Within PET-MAD-S 1.6 (machine-learned potential), AlIn4P4Sb in P1 is found to have a G_Hill of 30.79 GPa, a Hill-averaged Young's modulus of 79.23 GPa, a frequency of the highest optical mode at Γ in the computed cell of 403.6 1/cm, an energy relative to the composition-weighted average of In5P4Sb and Al5P4Sb in their I-4 forms of 3.909 meV/atom, a Poisson's ratio (Voigt–Reuss–Hill average) of 0.287 and a Vickers hardness HV from an empirical formula of 4.649 GPa.

Within optB88-vdW, Pd2B in Pnnm is found to have a softest optical mode frequency at q = 0 (negative if unstable) of 102.2 1/cm.

Within HSE06 hybrid DFT, SrPbWMoO8 in I-4 (on the lattice of BaSrWMoO8) is found to have an average nearest-neighbor distance of 1.926 Å and an average distance from the Pb site to its 8 nearest neighbors of 2.706 Å.

GaAlN2 in R-3m (at 6 GPa) was studied in DFT (PBEsol), where its softest optical mode frequency at q = 0 (negative if unstable) equals 208.1 1/cm.

K2AuCuS2 in C2/m was studied in r2SCAN meta-GGA (remark: without LO-TO splitting), where its highest phonon wavenumber at q = 0 (without LO–TO splitting) equals 398 1/cm.

Within PET-OMat-S (machine-learned potential), In2AlPTe3 in Cm is found to have a heat of formation of -0.34 eV atom⁻¹.

Within rVV10, AuSn2 in R-3m (+2.25% shear strain between [11-20] and [0001]) is found to have a density of states within about 0.2 eV of the Fermi energy of 0.503 states/eV per atom and an average band velocity magnitude at EF of 9.381 10⁵ m/s.

Within DFT (PBEsol), Pd4InGaAl4 in C2/m (-3% uniaxial strain along [001]) is found to have a softest optical mode frequency at q = 0 (negative if unstable) of 58.19 1/cm.